DFT results

Al5Ni3RhRu [No. 99] / MS1 / density of states within about 0.2 eV of the Fermi energy: 0.426 states/eV per atom